DFT results

At the r²SCAN with independent particles and HSE06's gap level, Al2GeO4 (space group Ama2) (gap: HSE06, wavelength: 589, thickness: 500) shows a spread of the onset of absorption between polarisations of 0.07 eV, an absorption coefficient at 589 nm of 0.00 per μm, a limiting solar efficiency of a film 500 nm thick of 0.0 %, an electronic permittivity by independent particles of 3.06 and a Abbe number of 32.7.
According to r²SCAN+rVV10 with independent particles and HSE06's gap, strontium tin telluride (SrSn3Te4) (space group P4/mmm) has a spread of the onset of absorption between polarisations of 0.09 eV, an electronic permittivity by independent particles of 27.50, a limiting solar efficiency of a film 500 nm thick of 14.7 % and an absorption coefficient at 589 nm of 100.12 per μm.
At the r²SCAN with independent particles and HSE06's gap level, CaAl2Si2-type BaMg2As2 shows a spread of the onset of absorption between polarisations of 0.04 eV, an electronic permittivity by independent particles of 7.92, a limiting solar efficiency of a film 500 nm thick of 12.5 % and an absorption coefficient at 589 nm of 0.00 per μm.
At the r²SCAN+U with independent particles and r²SCAN+U's gap level, SrV2O5 (space group Pmmn) shows a spread of the onset of absorption between polarisations of 0.46 eV, an electronic permittivity by independent particles of 4.54, an absorption coefficient at 589 nm of 1.58 per μm and a limiting solar efficiency of a film 30 nm thick of 4.5 %.
According to r²SCAN with independent particles and r²SCANh's gap, lithium magnesium silicide (Li2Mg3Si2) (space group R3m) (gap: own, wavelength: 589, thickness: 500) has a spread of the onset of absorption between polarisations of 0.03 eV, an absorption coefficient at 589 nm of 7.34 per μm, a limiting solar efficiency of a film 500 nm thick of 7.3 % and an electronic permittivity by independent particles of 13.15.
At the r²SCAN with independent particles and HSE06's gap level, copper neptunium telluride (CuNpTe2) (space group P2_1/c) shows a spread of the onset of absorption between polarisations of 0.32 eV, an electronic permittivity by independent particles of 12.76, a limiting solar efficiency of a film 30 nm thick of 14.8 % and an absorption coefficient at 589 nm of 20.72 per μm.
According to r²SCAN with independent particles and HSE06's gap, melilite-type Ba2MgGe2O7 (gap: HSE06, wavelength: 193, thickness: 500) has a spread of the onset of absorption between polarisations of 0.24 eV, an absorption coefficient at 193 nm of 10.29 per μm, a limiting solar efficiency of a film 500 nm thick of 0.0 %, an electronic permittivity by independent particles of 2.92 and a Abbe number of 50.2.
According to r²SCAN with independent particles and HSE06's gap, Li2SrGeTe4 (space group I-42m) (gap: HSE06, wavelength: 589, thickness: 500) has a spread of the onset of absorption between polarisations of 0.01 eV, an absorption coefficient at 589 nm of 1.14 per μm, a limiting solar efficiency of a film 500 nm thick of 8.8 % and an electronic permittivity by independent particles of 6.87.